Simulation summary

compound & symmetry & case & functional & remark & activation energy for migration in the most favorable orientation, uniaxially stressed along [100] to +1% strain [eV] \\
\hline
rhombohedral lanthanum aluminium oxide & R-3c, No. 167 & vacancy-mediated F diffusion on the O sublattice, path: the lowest for long-range travel, charge +1 & r²SCAN & rough, as the host's stress is far from linear; a rival form or path lies close; the pair may not be bound; an unconfirmed saddle; it may have changed its form; not checked against measurements & 2.913 \\